crystal, space group, method, remark, conduction-band effective mass [m0]
MgHfSe3, R-3, GLLB-SC, -, 0.97
Cu4TiTe4, I-42m, r²SCAN+SOC, -, 0.83
ordered ZrS1.25Se0.75, Pm, rVV10, -, 0.69
BeAg2I4, I-42m, GFN1-xTB (tight binding), -, 0.34
Ba3GeS5, P-43m, r2SCAN, -, 0.66
ZnAt2, P4_2/nmc, PBEsol, -, 0.14
Na2AuCl, Fm-3m, PBEsol, -, 0.27
Cs2KOCl, P4/mmm, r2SCAN, -, 0.43
BeZnI3Br, P1, rVV10, -, 0.77
SrCa2As2, P-3m1, rMGGAC, "doubtful: the run may have ended in a false, metastable or unconverged electronic or spin state", 0.69
GaBNP, P3m1, BLYP, -, 0.21
CsKLi2Te2, P4mm, r2SCAN, -, 0.29
Ga2B6N5P3, P3m1, HSE06, doubtful, 0.43
Ca2TeH2, I4/mmm, r2SCAN, -, 0.43
Mg2ZrTiN4, P2/m, TASK, doubtful, 0.45
KBC, P-6m2, mBEEF, -, 0.23
YSAt, P2_1/m, LDA, -, 0.91
Ba2Y2Ag2SeS5, Cm, PBEsol, -, 0.43
Mg2HgZnSe4, P-4m2, optB88-vdW, -, 0.12
AgZn2GaS4, I-42m, mTASK, -, 0.24
Ba2TiPbO6, Fm-3m, HSE06, -, 0.37
Cs2TeBr4I2, I4/mmm, r²SCAN+rVV10, -, 0.34
ordered KSe0.25S0.75, P3m1, PBEsol, -, 0.57
Pb3HgSTe3, Amm2, PBEsol, doubtful, 0.21
CaGaAlSe4, Cmcm, HSE06, -, 0.22
KZn2InSe4, I222, r2SCAN, -, 0.24
KTlS5, Cm, HLE16, -, 1.21
Li2ZrI6, R-3, r²SCAN+D3(BJ), -, 1.64
RbLi2Sb, Amm2, r2SCAN, -, 0.25
Ga2Al2As3Sb, Cmm2, r2SCAN, -, 0.10
Al2P2Se5S, Cm, HSE06+D3(BJ), doubtful, 0.36
ordered Ba0.375Sr0.625Ge2, Pm, vdW-DF-C09, -, 0.24